DFT results

[LAK on r2SCAN geometries] amorphous InGaZnO4 of low density (5.53 g/cm³), Zn atom (bonded to 4 O; 3.88 Å from the defect) at interstitial H (charge +1; as a hydroxyl; nearest metals In at 2.6 Å, In at 2.7 Å, Zn at 2.8 Å, Zn at 3.0 Å and In at 3.1 Å) (remark: such values missed their lab check; a learned potential made the glass): quadrupole coupling C_Q of ⁶⁷Zn = 22.7 MHz